Na2BaO2 [P-3m1] | r2SCAN+rVV10 | ρ_calc 4.31 g cm⁻³ | energy above the convex hull of competing phases 6 meV/atom | E_coh 3.99 eV/atom
BaNbO2N [Pmc21] | r2SCAN+rVV10 | ρ_calc 6.46 g cm⁻³ | energy above the convex hull of competing phases -51 meV/atom | E_coh 6.51 eV/atom
ErCoSi2 [I41/amd] | r2SCAN+rVV10 | ρ_calc 7.52 g cm⁻³ | energy above the convex hull of competing phases 6 meV/atom | DOS at the Fermi level 0.42 per eV per atom
KCaI3 [Cmcm] | r2SCAN+rVV10 | ρ_calc 3.88 g cm⁻³ | energy above the convex hull of competing phases -10 meV/atom | E_coh 3.30 eV/atom [observed: density 3.81 g/cm³]
tetragonal BiOBr [P4/nmm] | DFT (r2SCAN) | ρ_calc 7.69 g cm⁻³ | energy above the convex hull of competing phases -67 meV/atom | E_coh 3.39 eV/atom [observed: density 8.1 g/cm³]
orthorhombic SnF2 | rev-vdW-DF2 | ρ_calc 4.89 g cm⁻³ | energy above the convex hull of competing phases -42 meV/atom [observed: SnF2 (monoclinic, C2/c): density 4.8749 g/cm³ (single crystal, 293 K, buoyancy)]
LuZn2SbO6 [R3] | DFT (r2SCAN) | ρ_calc 7.46 g cm⁻³ | energy above the convex hull of competing phases 33 meV/atom | E_coh 4.87 eV/atom
Ba3HfO5 [Pmm2] | DFT (r2SCAN) | ρ_calc 6.89 g cm⁻³ | energy above the convex hull of competing phases 12 meV/atom | E_coh 6.23 eV/atom
filled skutterudite CaOs4Sb12 [Im-3] | DFT (r2SCAN) | ρ_calc 9.13 g cm⁻³ | energy above the convex hull of competing phases 5 meV/atom | E_coh 4.00 eV/atom | DOS at the Fermi level 0.97 per eV per atom
PbHfO3 [I4cm] | DFT (r2SCAN) | ρ_calc 10.20 g cm⁻³ | E_coh 6.29 eV/atom
LaYSc [I4mm] | DFT (r2SCAN) | ρ_calc 4.71 g cm⁻³ | DOS at the Fermi level 1.222 per eV per atom
RbPd5BiS2 [P4/mmm] | r2SCAN+rVV10 | ρ_calc 8.46 g cm⁻³ | E_coh 4.04 eV/atom | DOS at the Fermi level 0.387 per eV per atom
KMg2Cd2As3 [P-4m2] | DFT-PBEsol | ρ_calc 4.44 g cm⁻³
DyRh2Sn [I4/mmm] | DFT (r2SCAN) | ρ_calc 11.27 g cm⁻³ | energy above the convex hull of competing phases -16 meV/atom | DOS at the Fermi level 0.35 per eV per atom
KAgCl2 [P4/mmm] | r2SCAN+rVV10 | ρ_calc 3.52 g cm⁻³ | energy above the convex hull of competing phases 55 meV/atom | E_coh 3.10 eV/atom
TlAg2GaTe4 [I-4] | r2SCAN+rVV10 | ρ_calc 6.43 g cm⁻³ | energy above the convex hull of competing phases 45 meV/atom | E_coh 2.92 eV/atom